BaCu6As4 (space group I4/mmm) was studied in r2SCAN, where its Im ε_inter at ħω = 0.5 eV equals 57, its Im ε_inter at ħω = 0.75 eV equals 35, its Im ε_inter at ħω = 1 eV equals 30, its Im ε_inter at ħω = 1.25 eV equals 19, its Im ε_inter at ħω = 1.5 eV equals 10 and its Im ε_inter at ħω = 2 eV equals 2.1.
Within r2SCAN, Ca3MgZn3 (space group C2/m) is found to have a CIELAB lightness L* of 90, a CIE a* of -1, a CIE b* of 5 and a CIE 1976 a,b chroma of 5.